Computed values

Y(SH)S in P21/m, monoclinic
functional: the study of doping limits (r2SCAN, against HSE06's band edges)
n-type doping limit below the CBM: 1.21 eV
p-type Fermi-level pinning energy above the valence-band maximum: 0.41 eV

BaIr2Ga2 in I4/mmm, tetragonal
functional: DFT (PBE)
density: 10.50 g/cc
cohesion energy: 4.84 eV/atom
density of states at the Fermi level: 0.30 per eV per atom

Ca3Mg4Si4 in Immm, orthorhombic
functional: DFT (PBEsol)
volume per atom: 21.5 Å³/atom

TlSbF8 in P-1, triclinic
functional: optB86b-vdW
total magnetic moment per atom: 0.00 μ_B/atom

NiPdO4 in P2/c, monoclinic
functional: HSE06 hybrid DFT
computed minimum direct band gap: 2.50 eV

Cu: the Cu(111) surface with 2 Si and 2 H added, structure 4677ac
functional: PBEsol
relative energy (starting structure = 0): -0.93 eV

lithium oxide chloride in R-3m, rhombohedral
functional: evGW0
computed bandgap: 8.38 eV

SmPdCd in P-62m, hexagonal
functional: r2SCAN meta-GGA
E_f: -0.73 eV/atom

H|Si1Ge1|Cl with 20×10¹² electrons per cm²
functional: LDA (charged gate)
Stark-induced change in the band gap: -38 meV
capacitive equivalent thickness: 1.61 nm

CrB-type ZrAl, interstitial He atom
functional: r2SCAN meta-GGA
E_b of one added He atom: -2.29 eV
partial atomic volume of a single added He atom: 4.4 Å³
net cell magnetic moment change ΔM for one added He atom: 0.00 μ_B

CeZrRe3Ru in P-3m1, trigonal, (0001) slab, alternate slab termination
functional: DFT (PBE)
surface energy γ: 1.82 J/m2

lanthanum tritelluride in P21/m, monoclinic
functional: rev-vdW-DF2
volume per atom: 35.2 Å³/atom